1. ZnSO4 (I-4, no. 82): DFT-HSE06 formation enthalpy -1.53 eV/atom; vs experiment: ZnSO4 (orthorhombic, Pnma): formation enthalpy -978.2 kJ/mol (298 K)